Computed values

## potassium copper niobium sulfide K$_2$CuNbS$_4$ (No. 70)
r2SCAN+rVV10 results
shear modulus: 12 GPa
Young's modulus: 31 GPa

## ordered Sc$_{1.5}$Ga$_{0.5}$N (No. 194)
r²SCAN results
shear modulus: 101 GPa
Young's modulus: 244 GPa

## ZrMoAl intermetallic (No. 63)
r²SCAN results
shear modulus: 60 GPa
Young's modulus: 160 GPa

## BaAlGeF (No. 129)
r2SCAN+rVV10 results
shear modulus: 32 GPa
Young's modulus: 81 GPa

## LaO(O$_2$) (No. 63)
r²SCAN results
shear modulus: 38 GPa
Young's modulus: 101 GPa

## Ni$_5$GeO$_4$(BO$_3$)$_2$ (No. 62)
r2SCAN+U results
shear modulus: 88 GPa
Young's modulus: 230 GPa

## calcium yttrium oxide CaY$_2$O$_2$ (No. 139)
GGA-PBEsol results
shear modulus: 23 GPa
Young's modulus: 59 GPa

## Y$_2$CSe (No. 166)
r²SCAN results
shear modulus: 73 GPa
Young's modulus: 178 GPa

## K2BaO2 (P-3m1)
r2SCAN+rVV10 results
shear modulus: 21 GPa
Young's modulus: 54 GPa

## SbTeSe$_3$ (No. 2)
r2SCAN+rVV10 results
shear modulus: 7 GPa
Young's modulus: 19 GPa

## aluminum tungsten oxide Al$_2$WO$_6$ (No. 162)
r²SCAN results
shear modulus: 185 GPa
Young's modulus: 452 GPa

## yttrium gold antimonide Y$_3$Au$_3$Sb$_4$ (No. 220)
r2SCAN+rVV10 results
shear modulus: 45 GPa
Young's modulus: 117 GPa